formula	system	method	remark	electrostatic potential step (vacuum above minus below) [mV]	interlayer shear mode of rigid layers [cm-1]	interlayer breathing mode of rigid layers [cm-1]
monolayer SnSSe on monolayer GaSe, Se-Sn-S from the bottom, in AbbA BaC stacking	registry given bottom first, anions in caps, strained to a shared lattice constant a	optB86b-vdW	not checked against measurements	-424.7	14.4	27.4